First-principles data

- LaNi2As2 (space group Cmme): PBEsol density of electronic states g(E) within roughly 0.4 eV on either side of the Fermi level 0.478 states/eV per atom